Calculated properties

| compound | symmetry | system | functional | remark | result |
|---|---|---|---|---|---|
| GeSe$_{2}$ (amorphous) | - | one N2 molecule | r2SCAN on r2SCAN+rVV10 geometries | not checked against measurements; a learned potential made the glass; in some cells counted from a lower form of the glass, or the top is approximate, as no saddle converged | median diffusion activation energy E$_{D}$ (5 cells, maximum along the most favourable pathway through the glass, measured from the most stable site) 0.81 eV |
| COH* → OH* + C* on the (101) facet of θ-CuAl$_{2}$, Al/Cu-terminated | - | - | optB88-vdW//rev-vdW-DF2 | the same calculation in rev-vdW-DF2 missed its lab check | barrier height from the adsorbed reactant to the transition state 0.10 eV |
| Ga$_{2}$O$_{3}$ (amorphous) | - | reaction Ga-O + NH3 → Ga-NH2 + H-O of one molecule with one Ga-O bond, bond selected as typical, Ga–O distance 2.01 Å, first shell of 6 O for the attacked Ga and 3 Ga for the leaving O, Ga–O–Ga angles involving the bond 112°, 136° | PBE0-D3(BJ) on r2SCAN+rVV10 geometries | barely checked against measurements; a learned potential made the glass; other bonds change too; probably about 0.2 eV too low, to judge by coupled cluster on molecules; the search is unsure in glasses with a metal; a higher saddle may lie on the way | E$_{a}$ (from the molecule's lowest state next to the bond) 1.02 eV |
| the reaction CH2NN* → CH2* + N2* on Pt(111) | - | - | harmonic transition-state theory on optB88-vdW//rev-vdW-DF2 | the same calculation in rev-vdW-DF2 missed its lab check on barriers | base-10 logarithm of the forward reaction rate constant in s⁻¹ at 200 °C 9.9; base-10 logarithm of the forward reaction rate constant in s⁻¹ at 300 °C 10.6; base-10 logarithm of the forward reaction rate constant in s⁻¹ at 400 °C 11.1; log10 of the backward rate constant in site⁻¹ s⁻¹ at 300 °C and unit coverages 1.8 |
| α-cristobalite SiO$_{2}$(101) surface with 4.9 single silanol groups per nm² | - | band of the rock of CH3 bonded to C (the highest in wavenumber of 3 such; 4 modes per cell) at the reacting site after the step O-H* + Mo(NtBu)2(NMe2)2 → O-Mo(NtBu)2(NMe2)* + HNMe2, 1.6 nm² supercell | r2SCAN+rVV10 | not checked against measurements; the product may have lower forms | IR intensity per cell with the field normal to the surface 22 km/mol |
| monoclinic ZrO$_{2}$ | P2$_{1}$/c | S$_{O}$ defect, charge +1, spin 1/2, on the O site with 3 Zr at a mean 2.09 Å, about C1 symmetry, nucleus: Zr with 6 O at 2.07 to 2.20 Å and 1 S at 2.47 Å, 2.47 Å from the atom with the most spin | r2SCAN on HSE06 geometries | this charge is never the stable one | quadrupole interaction constant eQV_zz/h for zirconium-91 26.3 MHz; Voronoi spin population of the atom -0.003 electrons |
| gaseous Me2C=CH2 | - | name: isobutene | binary-encounter-Bethe (BEB) theory on G0W0 levels//ωB97X-D3(BJ) | not checked against measurements | total electron-impact ionization cross section at 70 eV 11.2 Å²; total electron-impact ionization cross section at 100 eV 10.8 Å²; total electron-impact ionization cross section at 200 eV 8.50 Å²; total electron-impact ionization cross section at 500 eV 4.94 Å²; total electron-impact ionization cross section at 1000 eV 2.98 Å² |
| cubic rocksalt (B1) AlN with strontium and titanium substituting 4.17% and 4.17% of the cations, respectively | - | 0 GPa, Al$_{44}$Sr$_{2}$Ti$_{2}$N$_{48}$ quasirandom supercell, single configuration | PBEsol | not checked against measurements | a-axis lattice parameter 4.117 Å |
| the reaction WCl5* + Si* → WCl4* + SiCl* on Si-terminated tetragonal WSi2(112) precovered with 14.5 Si per nm² | - | 1.24 nm² cell | optB88-vdW//rev-vdW-DF2 | this method puts whole depositions too far uphill; the surface itself rearranges; an adsorbed state may be short-lived; the layer rearranges into a lower form than its reference; the search may have missed a lower arrangement of the layer | energy change of the surface reaction, each species adsorbed on its own -0.78 eV |
| clean, distorted cubic TaN(100) surface | - | surface Ta atom (bonded to 5 N, and to O of the adsorbate; 0.4 Å below the adsorbate-free surface's top heavy atom; one of 2 alike) beside intact adsorbed O3, surface concentration Γ = 0.65 nm⁻² | RPBE ΔSCF on r2SCAN+rVV10 geometries | its lab check passed, but had no case like this; the thin slab distorts; the surface is metastable, as it has a lower form; the slab is probably too thin, so it may be 0.4 eV off; its calibration, in a metal, may not carry over; at best metastable, as a reacted form is lower | E$_{B}$(Ta 4f7/2) (E$_{F}$ = 0, calibrated to one experimental line) 23.82 eV |
| germanium vacancy (V_Ge) in the vicinity of the Ge(001)-HfO$_{2}$ interface | - | 3.2 Å from interface 1 into the Ge, upper (001) Ge face in contact with HfO$_{2}$, 4×Ge bonds at the site, E$_{F}$ at Ge valence-band top, chemical potential from Ge | HSE06 | one site in one model; includes a wider rearrangement of the stack; not converged with the cell's size; not checked against measurements | defect formation energy in charge state -1 1.76 eV; defect formation energy in charge state -2 2.52 eV |
| an extra Ge atom in amorphous Ta2O5 | - | charge +4, Fermi level at mid-gap, mean over cells' lowest sites | r2SCAN+rVV10 on r2SCAN geometries | not checked against measurements; a learned potential made the glass | solution energy with respect to elemental bulk Ge -1.43 eV; solution energy with a gas-phase Ge atom as reference -5.49 eV |